DFT results

r2SCAN meta-GGA predicts that the (20-1) surface of ScSe2 [C2/m] (ending in Se over ScSe, from the bulk band edges) has an electron affinity of 5.02 eV.